Simulation summary

crystal; symmetry; case; method; configurational energy relative to the ordered P1 structure containing 59% unlike pairs [meV/atom]
Co2Ni3Pt5Cu6; P1; P1-ordered, unlike-pair fraction 62%; SevenNet-0 (machine-learned potential); 12.89